DFT results

Formula; Symmetry; Method; Remark; E_form [eV atom⁻¹]
InGaAsSb; R3m; PW91; doubtful: it includes the strain energy of another functional's geometry; -0.21